DFT results

A dilute solid solution of osmium in Hf₆ScN₈ [Fm3̄m] was studied in r2SCAN, where its heat of solution of Os equals 2.02 eV, its heat of solution of Os at saturation equals 2.02 eV and its change of volume by one atom of Os equals -3.7 Å³.

A dilute solid solution of osmium in D022 titanium trialuminide was studied in r2SCAN, where its heat of solution of Os equals -1.22 eV, its heat of solution of Os at saturation equals 0.86 eV and its change of volume by one atom of Os equals -8.1 Å³.

Within r2SCAN, a dilute Os solute in Ti5MoN6 [C2/m] is found to have a heat of solution of Os of 2.85 eV, a heat of solution of Os at saturation of 2.92 eV and a change of volume by one atom of Os of 0.1 Å³.

Within r2SCAN, a dilute solid solution of osmium in Zr₈N₅ [P4̄m2] is found to have a heat of solution of Os of 2.05 eV, a heat of solution of Os at saturation of 3.06 eV and a change of volume by one atom of Os of -7.7 Å³.